Computed values

| Formula | Symmetry | Case | Theory | Result |
|---|---|---|---|---|
| barium lanthanum magnesium oxide (BaLa2MgO5) | Immm | - | r2SCAN+rVV10 | mean atomic volume 15.4 Å^3/atom |
| Y4GeTe3 | Cmmm | (201) surface | r2SCAN+rVV10 | workfunction 3.15 eV |
| Mg2Pb | Pnma | (100) surface, slab: large | BEEF-vdW, on RPBE's structures | H adsorption energy (BEEF-vdW) 0.06 eV |
| La3Ag8Al3 | C2/m | neutral La vacancy | r2SCAN | change in net magnetic moment per vacancy 0.00 μ_B |
| Ca3MnV4(PO4)8 | C2/m | - | r2SCAN+U | shear modulus 57 GPa; Young's modulus E 139 GPa |
| Ta3Ga intermetallic | Cmcm | - | r2SCAN | crystal elongation from the Wulff construction 1.02; Wulff shape flatness 1.06; Wulff area fraction of the main facet family 28.5 %; average surface energy of the equilibrium crystal shape 2.40 J m-2; energy of formation for a particle 5 nanometres in size 0.221 eV atom⁻¹; sphericity of the Wulff shape 0.96 |
| thulium phosphide (TmP5) | P2_1/m | - | r2SCAN+rVV10, without spin-orbit coupling, averaged at 300 K, over all directions | mean hole effective mass m_h* 0.72 m₀ |
| Zn3Bi4Sb2 | P-1 | - | r2SCAN+rVV10 | magnetization M 0.00 μ_B/atom |